Computed values

r2SCAN run on Pd9AlSn2 in P4/mmm, tetragonal finished: average net Bader charge per Pd atom = -0.39 e, average net Bader charge per Al atom = 1.72 e, average net Bader charge per Sn atom = 0.88 e